Calculated properties

Q: What does r2SCAN+D4 give for ZnSeO3 in Pnma?
A: The net magnetic moment is 0.00 μB/atom.

Task: estimate the DFT-HSE06 result for rhombohedral Be2 Mg3 N2 O2 in R-3m (remark: without LO-TO splitting).
Answer: highest zone-center phonon frequency 944 cm-1

Task: estimate the DFT-r2SCAN result for BaCuOSe in P4/nmm (no spin).
Answer: theoretical band gap 0.00 eV

Task: estimate the DFT-r2SCAN result for the orthorhombic B2 Mo4 Ta5 (111) surface in Cmmm.
Answer: surface energy 3.01 J/m2